Calculated properties

Calculations on an In atom (bonded to 6 O; 2.37 Å from the defect) at interstitial H (charge +1; as a hydroxyl; nearest metals In at 2.4 Å, In at 2.4 Å, Ga at 2.4 Å, Zn at 2.6 Å and Zn at 3.2 Å) in amorphous 3:1:2 indium-gallium-zinc oxide with HSE06 on r2SCAN geometries (remark: such values missed their lab check, which had only other elements; a learned potential made the glass) yield a ¹¹⁵In nuclear quadrupole coupling constant (C_Q) of 176 MHz.

With rev-vdW-DF2, we obtain for MoCp2Cl2 adsorbed on Mo(110) precovered with 11.4 Si per nm² (1.75 nm² surface supercell) (remark: this method missed its lab check on clean surfaces; the surface itself rearranges; an adsorbed state may be short-lived; it may split as it lands; the clean surface was searched harder than the layer; it binds differently on the clean surface) a shift in adsorption energy vs. the clean surface (positive if weaker) of 2.11 eV.

With r2SCAN+rVV10, we obtain for the removal of one surface atom as H2O(g) on rearranged bare monoclinic ZrO2(001) after adsorption of 8.4 HCl/nm² (surface unit cell of 1.07 nm²) (remark: not checked against measurements; a rebuilt layer, which a real surface needn't reach; an upper bound) an energy of removal at the most favourable site found, using surface ligands where any are needed of 1.46 eV.

Calculations on a single Rh adatom on hydroxylated monoclinic HfO2(-111), with 2.3 terminal OH and 2.3 bridging OH per nm² (prior to any reaction with the substrate) with PBEsol (remark: the same calculation in r2SCAN+rVV10 missed its lab check; may include a change of the surface itself) yield a binding energy relative to the free atom (positive = bound) of 3.44 eV.

With HSE06, we obtain for a pair made of a Ge-for-Si substitution and a Mg-for-Si substitution (Ge_Si–Mg_Si) in low quartz (SiO2) (charge -1, spin 1/2, about C1 symmetry, nucleus: O with 1 Si at 1.61 Å and 1 Ge at 1.74 Å, 2.86 Å from the atom with the most spin) (remark: HSE06, which gave the structure, may spread the hole too far) a principal component of A(¹⁷O) with the smallest absolute value of 4.25 MHz, a ¹⁷O HFC principal value Aii (second largest in magnitude) of 4.36 MHz, a ¹⁷O principal hyperfine coupling constant (largest in magnitude) of -8.82 MHz and a core correction A1c to the ¹⁷O Fermi-contact hyperfine coupling of 3.48 MHz.

With transition-state theory on rev-vdW-DF2//r2SCAN+rVV10, we obtain for the reaction BCl3(g) → BCl2* + Cl* (dissociative adsorption) at the two atoms of one dimer (bare Ge and bare Ge) on otherwise Cl-saturated Ge(001)(2×1) (surface cell area 2.56 nm²) (remark: r2SCAN+rVV10 missed its lab check on barriers; a barrierless path may exist) a decadic logarithm of the rate per available site in 1/s, from the gas phase over the barrier, at 1 Torr and 300 °C of 3.4, a decadic logarithm of the rate per available site in 1/s, from the gas phase over the barrier, at 1 Torr and 400 °C of 3.1, a decadic logarithm of the rate per available site in 1/s, from the gas phase over the barrier, at 1 Torr and 500 °C of 2.9, a log10 of the rate constant in s⁻¹ from the adsorbed state at 300 °C of 10.3, a log10 of the rate constant in s⁻¹ from the adsorbed state at 400 °C of 10.5 and a log10 of the rate constant in s⁻¹ from the adsorbed state at 500 °C of 10.7.

Calculations on Nb in place of one Al atom 4.7 Å below the Al-terminated θ-CuAl2(001) surface with BEEF-vdW on rescaled rev-vdW-DF2 geometries (remark: the same calculation in rev-vdW-DF2 missed its lab check on pure metals) yield a ΔE_sub (Nb from Nb(s), Al to Al(s)) of 0.17 eV.

Calculations on the reaction ScCp2Cl* → ScCp2* + Cl* on Al/Sc-terminated Al3Sc(111) precovered with 3.4 CH3CH(CH2)CH3 per nm² (2.03 nm² surface supercell) with harmonic transition-state theory on rev-vdW-DF2 (remark: this method missed its lab check on clean surfaces' barriers; the barrier may be too high, as the path starts above the reactants' lowest state; may be too fast, as any rise to the separated fragments isn't counted) yield a lg(k_fwd/s⁻¹) at 200 °C of -5.1, a lg(k_fwd/s⁻¹) at 300 °C of -2.3, a lg(k_fwd/s⁻¹) at 400 °C of -0.3 and a common logarithm of the reaction probability per surface collision from the gas phase at 300 °C, layer blocking not included of -15.7.